Simulation summary

Formula  System  Method  Remark  Result
amorphous mixed oxide of indium, gallium and zinc in the atomic proportions 2:3:1  In atom (bonded to 5 O; 3.97 Å from the defect) at interstitial H (charge +1; as a hydroxyl; nearest metals Ga at 2.4 Å, Ga at 2.5 Å, Ga at 2.6 Å, In at 2.8 Å and Zn at 2.8 Å)  LAK on r2SCAN geometries  such values missed their lab check, which had only other elements; a learned potential made the glass  ¹¹⁵In quadrupolar coupling constant C_Q -267 MHz
amorphous In2O3  In atom (bonded to 4 O; 2.78 Å from the defect) at interstitial H (charge -1; as H on metal; nearest metals In at 1.9 Å, In at 2.8 Å, In at 2.8 Å, In at 3.1 Å and In at 3.5 Å)  r2SCAN meta-GGA  such values missed their lab check, which had only other elements; a learned potential made the glass; usually not the lowest form at this charge; the sign means little, as η is near 1  ¹¹⁵In quadrupolar coupling constant C_Q -289 MHz; quadrupolar asymmetry 0.90
amorphous ternary oxide containing indium and gallium in a mole ratio of 1 to 1  In atom (with a share of the trapped electrons; neighbours O at 2.09, 2.11, 2.16 and 2.56 Å; nearest metal In at 2.79 Å; 4.7 Å from the defect) at interstitial H (charge -1; as a hydroxyl; nearest metals Ga at 2.6 Å, In at 2.7 Å, In at 2.9 Å, In at 2.9 Å and Ga at 2.9 Å)  LAK on r2SCAN geometries  such values missed their lab check, which had only other elements; a learned potential made the glass; metals trap two of the electrons, and in HSE06 such forms are almost never as stable as charge +1  ¹¹⁵In quadrupolar coupling constant C_Q 138 MHz; quadrupolar asymmetry 0.57
amorphous mixed oxide of indium, gallium and zinc in the atomic proportions 3:2:1  In atom (bonded to 5 O; 3.95 Å from the defect) at an O vacancy with one H 6.8 Å away (charge +1; as H on metal; the missing O was bonded to 2 In, 1 Ga and 1 Zn; the metals nearest to the vacant site are Zn at 1.9 Å, In at 1.9 Å, Ga at 2.3 Å, In at 2.5 Å and In at 3.4 Å)  LAK on r2SCAN geometries  such values missed their lab check, which had only other elements; a learned potential made the glass; includes a lasting rearrangement of the glass  ¹¹⁵In quadrupolar coupling constant C_Q -158 MHz
reduced-density amorphous InGaZnO₄ (ρ = 5.24 g cm⁻³)  In atom (bonded to 5 O; 3.89 Å from the defect) at an O vacancy (charge +2; the missing O was bonded to 1 In and 2 Ga; nearest metals Ga at 2.0 Å, In at 2.6 Å, Zn at 2.8 Å, Ga at 2.8 Å and Ga at 3.2 Å)  LAK on r2SCAN geometries  such values missed their lab check, which had only other elements; a learned potential made the glass; includes a lasting rearrangement of the glass  ¹¹⁵In quadrupolar coupling constant C_Q 236 MHz
amorphous ternary oxide containing indium and gallium in a mole ratio of 1 to 5  In atom (bonded to 6 O; 4.00 Å from the defect) at interstitial H (charge +1; as a hydroxyl; nearest metals Ga at 2.3 Å, Ga at 2.5 Å, In at 2.8 Å, Ga at 2.8 Å and In at 3.3 Å)  HSE06 on r2SCAN geometries  such values missed their lab check, which had only other elements; a learned potential made the glass; includes a lasting rearrangement of the glass  ¹¹⁵In quadrupolar coupling constant C_Q 223 MHz
amorphous ternary oxide containing indium and zinc in a mole ratio of 2 to 1  In atom (bonded to 6 O; 3.84 Å from the defect) at an O vacancy holding two H (charge 0; as two H on metals; the missing O was bonded to 3 In and 1 Zn; nearest metals In at 2.0 Å, In at 2.1 Å, In at 2.4 Å, Zn at 2.7 Å and In at 3.3 Å)  HSE06 on r2SCAN geometries  such values missed their lab check, which had only other elements; a learned potential made the glass  ¹¹⁵In quadrupolar coupling constant C_Q 336 MHz
amorphous mixed oxide of indium, gallium and zinc in the atomic proportions 4:1:1  In atom (bonded to 4 O and 2 H; to 5 O without the defect; 1.93 Å from the defect) at an O vacancy holding two H (charge 0; as two H on metals; the missing O was bonded to 3 In; nearest metals In at 2.1 Å, In at 2.2 Å, In at 2.2 Å, In at 3.0 Å and In at 3.4 Å)  r2SCAN meta-GGA  such values missed their lab check, which had only other elements; a learned potential made the glass  ¹¹⁵In quadrupolar coupling constant C_Q 292 MHz; quadrupolar asymmetry 0.11
amorphous ternary oxide containing indium and zinc in a mole ratio of 5 to 1  In atom (bonded to 6 O; 2.65 Å from the defect) at interstitial H (charge -1; as a hydroxyl; nearest metals In at 2.6 Å, In at 3.0 Å, In at 3.0 Å, In at 3.3 Å and In at 3.3 Å)  r2SCAN meta-GGA  such values missed their lab check, which had only other elements; a learned potential made the glass; the structure isn't a minimum in HSE06; it may ionize in a larger cell; metals trap two of the electrons, and in HSE06 such forms are almost never as stable as charge +1; includes a lasting rearrangement of the glass  ¹¹⁵In quadrupolar coupling constant C_Q 83 MHz; quadrupolar asymmetry 0.52
amorphous ternary oxide containing indium and zinc in a mole ratio of 1 to 1  In atom (bonded to 5 O; to 6 O without the defect; 2.31 Å from the defect) at an O vacancy (charge 0; the missing O was bonded to 3 In; nearest metals In at 2.0 Å, In at 2.3 Å, In at 2.6 Å, Zn at 3.2 Å and Zn at 3.3 Å)  HSE06 on r2SCAN geometries  such values missed their lab check, which had only other elements; a learned potential made the glass; it may ionize in a larger cell  ¹¹⁵In quadrupolar coupling constant C_Q 248 MHz
amorphous In-Ga oxide (In:Ga = 3:1)  In atom (bonded to 5 O; to 6 O without the defect; 2.37 Å from the defect) at an O vacancy (charge 0; the missing O was bonded to 3 In and 1 Ga; nearest metals In at 1.5 Å, In at 2.4 Å, Ga at 2.5 Å, In at 2.6 Å and In at 2.8 Å)  LAK on r2SCAN geometries  such values missed their lab check, which had only other elements; a learned potential made the glass; it may ionize in a larger cell; includes a lasting rearrangement of the glass  ¹¹⁵In quadrupolar coupling constant C_Q 208 MHz
amorphous mixed oxide of indium, gallium and zinc in the atomic proportions 3:1:2  In atom (bonded to 6 O; 3.73 Å from the defect) at an O vacancy holding one H (charge -1; as H on metal; the missing O was bonded to 3 In and 1 Ga; nearest metals In at 2.0 Å, Ga at 2.1 Å, In at 2.2 Å, In at 2.2 Å and Zn at 3.3 Å)  HSE06 on r2SCAN geometries  such values missed their lab check, which had only other elements; a learned potential made the glass; it may ionize in a larger cell; metals trap two of the electrons, and in HSE06 such forms are almost never as stable as charge +1  ¹¹⁵In quadrupolar coupling constant C_Q -431 MHz